DFT results

formula & space group & case & functional & remark & result \\
\hline
MoPd4 & I4/m & - & DFT-PBEsol & - & lowest zone-center optical phonon frequency (negative if imaginary) 150.4 cm-1 \\
Pd3Ag2Bi & Cmmm & - & DFT (LDA) & - & DOS near EF (about ±0.2 eV) 0.401 states/eV per atom \\
TiNbCo2Cu & Ama2 & - & PET-OMat-S (machine-learned potential) & - & V/N 13.8 Å3/atom \\
TiVPtS6 & Cm & biaxially strained by -3% in the (010) plane, cell otherwise fixed & DFT (LDA) & - & maximum atom-resolved spin moment 0.774 μ_B; strain energy 13.77 meV/atom; half-trace of the in-plane stress tensor (compression negative) -4.730 GPa \\
Sr2Au3Ag4 & Fmmm & in the unit cell of Sr2Pd3Ag4 & hybrid DFT (HSE06) & - & theoretical energy band gap 0.00 eV \\
BaPb3S4 & P4/mmm & - & AM05 & doubtful: the cell is unstable against strain in DFT & C44 15.28 GPa; Poisson's ratio νH in the Hill approximation 0.282 \\
Gd3Fe5O12 & Ia-3d & - & DFT (r2SCAN) & - & formation energy from the elements -2.43 eV per atom \\
TiV5Cr2 & I4/mmm & - & SevenNet-l3i5 (machine-learned potential) & - & G_Hill 38.51 GPa; VRH-averaged elastic modulus E 108.3 GPa; C11 275.8 GPa; C12 155.9 GPa; C13 151.2 GPa; C33 271.1 GPa \\
SiC2N4 & Pn-3m & (111)-plane biaxial strain: +1.2% & G0W0+BSE & doubtful: the result may have an error that comes from the set-up or the analysis & median optical transition energy E_med 7.630 eV \\
Ca4Sb2S & I-42d & +1% biaxial strain in the (001) plane, other dimensions held & hybrid DFT (HSE06) & - & theoretical energy band gap 1.78 eV \\
U3RuRh2Sn3 & P-6 & (0001)-plane biaxial strain: +1.5% & DFT (r2SCAN) & doubtful & DOS near EF (about ±0.2 eV) 0.858 states/eV per atom; spin polarisation of the electronic states near the Fermi level 55.94 %; maximum atom-resolved spin moment 2.127 μ_B; strain energy 4.476 meV/atom; half-trace of the in-plane stress tensor (compression negative) 2.324 GPa \\
CuBSSe & Cc & (100)-plane biaxial strain: +1.6% & sX-LDA & - & theoretical energy band gap 2.36 eV \\
β-Y2Si2O7 & - & 3 GPa & hybrid DFT (HSE06) & doubtful & reciprocal of the direction-averaged inverse hole effective mass 2.352 m_e \\
C20H8S2 & P2_1/c & - & SCC-DFTB+LJ (tight binding) & doubtful & reciprocal of the direction-averaged inverse hole effective mass 8.853 m_e \\
Zn2In2As2SeS & Pm & shear strain of +2.25% between the [100] and [010] directions & DFT (r2SCAN) & - & theoretical energy band gap 0.52 eV \\
Pd5Ag & P4/mmm & - & DFT (r2SCAN) & - & DOS near EF (about ±0.2 eV) 1.611 states/eV per atom \\